Calculated properties

Within SevenNet-0 (machine-learned potential), ScBi2FeO6 (R3) (remark: not the ground state) is found to have a G_VRH of 39.77 GPa, an E_Hill of 102.2 GPa, an elastic stiffness constant C11 of 161.4 GPa, an elastic stiffness constant C12 of 78.69 GPa, an elastic stiffness constant C13 of 36.22 GPa and an elastic stiffness constant C33 of 113.3 GPa.
La2PtAuAl6 (No. 8) was studied in MACE-MPA-0 (machine-learned potential), where its G_VRH equals 46.13 GPa, its E_Hill equals 117.6 GPa, its VRH Poisson's ratio equals 0.275, its polycrystalline longitudinal sound velocity equals 4.719 km/s, its isotropic aggregate VS equals 2.630 km/s and its Debye temperature from elastic constants equals 317.5 K.
In4AlSb4As (No. 1) was studied in PET-OMat-S (machine-learned potential), where its G_VRH equals 21.23 GPa, its E_Hill equals 54.31 GPa, its maximum zone-centre vibrational frequency of the computational cell equals 302.8 cm⁻¹ and its energy relative to the composition-weighted average of In4AlSb5 and In4AlAs5 in their I-4 forms equals 4.410 meV atom⁻¹.
ordered Sc0.25Al0.75N (No. 221) was studied in PBE, where its G_VRH equals 182.5 GPa, its E_Hill equals 432.2 GPa, its energy relative to the composition-weighted average of ScN and AlN in their Fm-3m forms equals 158.4 meV atom⁻¹, its VRH Poisson's ratio equals 0.184, its polycrystalline longitudinal sound velocity equals 10.83 km/s and its isotropic aggregate VS equals 6.735 km/s.
Within PET-MAD-S 1.6 (machine-learned potential), rock-salt yttrium mononitride is found to have a G_VRH of 120.5 GPa, an E_Hill of 284.8 GPa, an elastic stiffness constant C11 of 309.0 GPa, an elastic stiffness constant C12 of 68.81 GPa, an elastic stiffness constant C44 of 120.8 GPa and a VRH Poisson's ratio of 0.181.
MgZnSSe (No. 156) was studied in PBEsol, where its G_VRH equals 20.84 GPa, its E_Hill equals 56.07 GPa, its elastic stiffness constant C11 equals 92.72 GPa, its elastic stiffness constant C12 equals 48.88 GPa, its elastic stiffness constant C13 equals 40.67 GPa and its elastic stiffness constant C33 equals 98.51 GPa.
Within PBE, In4Sb2AsP (No. 111) (remark: doubtful) is found to have a G_VRH of 19.51 GPa, an E_Hill of 51.13 GPa, a VRH Poisson's ratio of 0.310, a Vickers hardness (empirical model) of 2.946 GPa, a polycrystalline longitudinal sound velocity of 3.667 km/s and an isotropic aggregate VS of 1.923 km/s.
ZrTiRe4 (P63mc) was studied in PET-OMat-S (machine-learned potential), where its G_VRH equals 59.43 GPa, its E_Hill equals 165.3 GPa, its maximum zone-centre vibrational frequency of the computational cell equals 257.7 cm⁻¹, its energy relative to the composition-weighted average of ZrRe2 and TiRe2 in their P63/mmc forms equals 4.538 meV atom⁻¹, its VRH Poisson's ratio equals 0.391 and its polycrystalline longitudinal sound velocity equals 4.796 km/s.